At the TM level, HfSnSe4 (space group Cmmm) shows a heat of formation of -0.71 eV/atom.

At the HSE06 level, ScYO₃ (space group P2₁/m) shows a heat of formation of -3.50 eV/atom.

At the PBEsol+D3 level, ordered Sr₀.₇₅Ba₀.₂₅S (space group P4/mmm) shows a heat of formation of -2.39 eV/atom.

According to PBEsol, YCuIn (space group P-62m) has a heat of formation of -0.47 eV/atom.

According to MACE-MPA-0 (machine-learned potential), Sr₂OsRuFe₂Si₄ (space group C222) (remark: not the ground state) has a heat of formation of -0.46 eV/atom.

According to OFR2, YHfB4 (space group P6/mmm) has a heat of formation of -0.87 eV/atom.

According to r2SCAN, TiPtNiZn (space group I-4m2) has a heat of formation of -0.68 eV/atom.

According to r²SCAN+SOC, Cu₂ZnAsS₄ (space group I-42m) (remark: doubtful: it includes the strain energy of another functional's geometry) has a heat of formation of -0.38 eV/atom.

At the WC level, CaInAlF₆ (space group P312) shows a heat of formation of -3.19 eV/atom.

At the LDA level, CaTlSbBr5Cl (space group P1) (remark: doubtful: it includes the strain energy of another functional's geometry) shows a heat of formation of -1.41 eV/atom.

According to r2SCAN, TaNbCo3Cu (space group R3m) has a heat of formation of 0.03 eV/atom.

According to r²SCAN-L, Hf₃B₄ (space group Immm) has a heat of formation of -0.85 eV/atom.

At the PET-MAD-S 1.6 (machine-learned potential) level, MgHfRuPt (space group F-43m) shows a heat of formation of -0.83 eV/atom.

At the PBEsol level, BaSrTe2O8 (space group R-3) shows a heat of formation of -1.65 eV/atom.

According to vdW-DF, ordered Ga₀.₆₂₅Al₀.₃₇₅N (space group R3m) (remark: doubtful: it includes the strain energy of another functional's geometry) has a heat of formation of -0.97 eV/atom.

At the PBEsol level, Cd3FeCu2O6 (space group C2/m) shows a heat of formation of -0.82 eV/atom.

At the OFR2 level, NbMo₅Ir₂ (space group P-4m2) (remark: doubtful: it includes the strain energy of another functional's geometry) shows a heat of formation of -0.16 eV/atom.

At the optB86b-vdW level, Ba₂Bi₂O₂Se₃ (space group C2/m) (remark: doubtful: it includes the strain energy of another functional's geometry) shows a heat of formation of -1.65 eV/atom.

At the PET-OMAD-S+D3(BJ) (machine-learned potential) level, LaBr2I (space group R-3m) shows a heat of formation of -1.70 eV/atom.

At the optB88-vdW level, Pb₂GaNbO₆ (space group P4/mmm) (remark: doubtful: it includes the strain energy of another functional's geometry) shows a heat of formation of -2.09 eV/atom.

At the PET-OMAD-S (machine-learned potential) level, ordered Cs₁.₅Rb₀.₅Te (space group P-4m2) shows a heat of formation of -1.02 eV/atom.

According to HSE06, ScGaBi₂S₆ (space group Pm) has a heat of formation of -0.84 eV/atom.

According to vdW-DF-C09, ordered Mg₀.₂Hg₀.₄Zn₀.₄Te (space group I-4m2) (remark: doubtful: it includes the strain energy of another functional's geometry) has a heat of formation of -0.27 eV/atom.

At the r2SCAN level, BaPt2Zn2 (space group I4/mmm) shows a heat of formation of -0.70 eV/atom.

At the vdW-DF3-opt1 level, La3CuGeSe7 (space group P63) shows a heat of formation of -1.44 eV/atom.

According to rev-vdW-DF2, ZrPt2Se6 (space group P-3m1) has a heat of formation of -0.70 eV/atom.

According to PET-OMAD-S (machine-learned potential), CdInPTe (space group R3m) has a heat of formation of -0.23 eV/atom.

According to SCAN, HfAuNiZn (space group F-43m) has a heat of formation of -0.46 eV/atom.

At the SCAN+rVV10 level, Mg₅CdS₆ (space group C2/m) (remark: doubtful: it includes the strain energy of another functional's geometry) shows a heat of formation of -1.56 eV/atom.

At the r²SCAN+D3(BJ)-ATM level, CsLuO₂ (space group P6₃/mmc) shows a heat of formation of -2.92 eV/atom.

At the MACE-MPA-0+D3(BJ) (machine-learned potential) level, NaAlPb2O6 (space group R3) shows a heat of formation of -1.72 eV/atom.

At the PBEsol level, Ca₄HfGe₃O₁₂ (space group P-1) shows a heat of formation of -2.63 eV/atom.